DFT results

thermal ALD of Ru on Ru(0001) from Ru(tmm)(CO)3, then chd (doses: 10 Pa for 2 s then 100 Pa for 10 s, with 5 s purges, chd: 1,3-cyclohexadiene, tmm: trimethylenemethane) was studied in a mean-field microkinetic model on RPBE//rev-vdW-DF2 (worse than guessing on published processes) (remark: this model missed its lab check; the model has no sink for the precursor's carbon, so any that stays limits growth; no growth of Ru, with solid C favoured; that may be false, as this functional puts deposition too far uphill), where its net Ru GPC at 200 °C equals 0.00 atoms/nm².